Calculated properties

We ran PBE on Sn3CGe2 (#119) (+2.25% biaxial strain parallel to (001)) and found that its electronic density of states near the Fermi level (within about 0.2 eV) is 0.185 states/eV per atom, its strain energy Es is 7.113 meV per atom and its average of the two in-plane principal stresses (tension taken as positive) is 2.003 GPa.
We ran r2SCAN on La3YN (#221) and found that its electronic density of states near the Fermi level (within about 0.2 eV) is 0.909 states/eV per atom.
When NbWIr6 (#187) (+1% [0001] uniaxial strain) is calculated with rSCAN, the electronic density of states near the Fermi level (within about 0.2 eV) is 0.447 states/eV per atom.
We ran SCAN on W2Mo (#164) (-1.5% biaxial strain parallel to (0001)) and found that its electronic density of states near the Fermi level (within about 0.2 eV) is 0.445 states/eV per atom and its mean Fermi speed is 8.609 10⁵ m/s.
When Nb2S3Se (#160) is calculated with r2SCAN+rVV10, the electronic density of states near the Fermi level (within about 0.2 eV) is 0.846 states/eV per atom.
When InBP2 (P3m1) is calculated with PBE+D3, the electronic density of states near the Fermi level (within about 0.2 eV) is 0.100 states/eV per atom.
We ran LDA on PtNiSi2 (#31) (+1.5% biaxial strain parallel to (010)) and found that its electronic density of states near the Fermi level (within about 0.2 eV) is 0.302 states/eV per atom.
We ran GFN1-xTB (tight binding) on SnSi6C3 (Cm) and found that its electronic density of states near the Fermi level (within about 0.2 eV) is 0.314 states/eV per atom.
We ran PBE on Hf2NbN3 (#71) and found that its electronic density of states near the Fermi level (within about 0.2 eV) is 0.314 states/eV per atom.
We ran optB88-vdW on AuTlSe2 (#119) (-0.5% biaxial strain parallel to (001)) and found that its electronic density of states near the Fermi level (within about 0.2 eV) is 0.804 states/eV per atom, its mean Fermi speed is 3.722 10⁵ m/s, its strain energy Es is 0.138 meV per atom and its average of the two in-plane principal stresses (tension taken as positive) is -0.091 GPa.
We ran PBE on Mo6AlIn (Pm-3) and found that its electronic density of states near the Fermi level (within about 0.2 eV) is 0.505 states/eV per atom.
When MnRuPt3Ni3 (#99) (+3% biaxial strain parallel to (001)) is calculated with PBE, the electronic density of states near the Fermi level (within about 0.2 eV) is 1.232 states/eV per atom, the spin polarization near the Fermi level is -11.78 %, the largest single-site spin moment (m_max) is 3.640 Bohr magnetons, the strain energy Es is 16.73 meV per atom and the average of the two in-plane principal stresses (tension taken as positive) is 6.125 GPa.
We ran PBE on aluminium phosphide (AlP) (#187) and found that its electronic density of states near the Fermi level (within about 0.2 eV) is 0.312 states/eV per atom, its mean Fermi speed is 11.27 10⁵ m/s and its energy difference ΔE with respect to the zincblende phase is 486.9 meV per atom.
We ran optB88-vdW on TiHf (Pmm2) and found that its electronic density of states near the Fermi level (within about 0.2 eV) is 0.893 states/eV per atom.
We ran LAK on chromium mononitride (CrN) (#187) (shear strain of +2.25% between the [1-100] and [11-20] directions) and found that its electronic density of states near the Fermi level (within about 0.2 eV) is 0.735 states/eV per atom, its mean Fermi speed is 3.226 10⁵ m/s, its strain energy Es is 3.300 meV per atom and its shear stress is 5.738 GPa.
We ran LDA on La6ZnInC2 (#123) and found that its electronic density of states near the Fermi level (within about 0.2 eV) is 1.032 states/eV per atom.
When RbLaSi4 (#47) is calculated with PBE, the electronic density of states near the Fermi level (within about 0.2 eV) is 0.305 states/eV per atom.
We ran r2SCAN+rVV10 on Mn2NiZn (#123) (+2% [100] uniaxial strain) and found that its electronic density of states near the Fermi level (within about 0.2 eV) is 0.465 states/eV per atom, its mean Fermi speed is 5.448 10⁵ m/s, its spin polarization near the Fermi level is -33.90 % and its largest single-site spin moment (m_max) is 3.819 Bohr magnetons.
When Fe2PtPd (#47) is calculated with r2SCAN, the electronic density of states near the Fermi level (within about 0.2 eV) is 0.591 states/eV per atom, the mean Fermi speed is 4.970 10⁵ m/s, the spin polarization near the Fermi level is -52.10 % and the largest single-site spin moment (m_max) is 3.183 Bohr magnetons.
When a two-dimensional structure of vanadium ditelluride (VTe2) is calculated with PBEsol (remark: doubtful), the electronic density of states near the Fermi level (within about 0.2 eV) is 0.709 states/eV per atom and the largest single-site spin moment (m_max) is 0.535 Bohr magnetons.
We ran rSCAN on Ti2NbTaSi4 (#47) (+1.6% (010) biaxial strain, out-of-plane dimension fixed) and found that its electronic density of states near the Fermi level (within about 0.2 eV) is 0.483 states/eV per atom.
We ran LDA on HfMoN2 (#187) (-3% [1-100] uniaxial strain) and found that its electronic density of states near the Fermi level (within about 0.2 eV) is 0.256 states/eV per atom and its mean Fermi speed is 2.962 10⁵ m/s.
When SnWS4 (P2/m) (at 2 GPa) is calculated with rev-vdW-DF2, the electronic density of states near the Fermi level (within about 0.2 eV) is 0.283 states/eV per atom.
We ran vdW-DF-cx on LaB6 (Pm-3m) (+3% biaxial strain in the (001) plane) and found that its electronic density of states near the Fermi level (within about 0.2 eV) is 0.139 states/eV per atom.
We ran r2SCAN on CoPdNi (#156) and found that its electronic density of states near the Fermi level (within about 0.2 eV) is 1.066 states/eV per atom, its mean Fermi speed is 3.338 10⁵ m/s, its spin polarization near the Fermi level is -72.28 % and its largest single-site spin moment (m_max) is 2.078 Bohr magnetons.
When PtAu (#187) is calculated with PW91, the electronic density of states near the Fermi level (within about 0.2 eV) is 0.537 states/eV per atom and the mean Fermi speed is 6.822 10⁵ m/s.
We ran r2SCAN on Mg2MoB6 (#191) (remark: doubtful) and found that its electronic density of states near the Fermi level (within about 0.2 eV) is 0.234 states/eV per atom.
We ran r2SCAN on a sheet of ReMoS4 (-0.8% uniaxial strain in its plane, at right angles to a shortest lattice vector) and found that its electronic density of states near the Fermi level (within about 0.2 eV) is 0.478 states/eV per atom.
When ZrOHCl (#25) is calculated with PBE, the electronic density of states near the Fermi level (within about 0.2 eV) is 0.581 states/eV per atom and the mean Fermi speed is 2.176 10⁵ m/s.
We ran PBEsol on NaAuH2O2 (#6) (constrained to the NaAgH2O2 lattice) and found that its electronic density of states near the Fermi level (within about 0.2 eV) is 0.121 states/eV per atom.
We ran r2SCAN on NbZrN2 (P4/mmm) (on the lattice of HfZrN2) (remark: doubtful: the k-mesh, or the interpolation on it, may be too coarse) and found that its electronic density of states near the Fermi level (within about 0.2 eV) is 0.472 states/eV per atom and its mean Fermi speed is 7.812 10⁵ m/s.
When β-tin germanium is calculated with PBE, the electronic density of states near the Fermi level (within about 0.2 eV) is 0.410 states/eV per atom and the mean Fermi speed is 13.15 10⁵ m/s.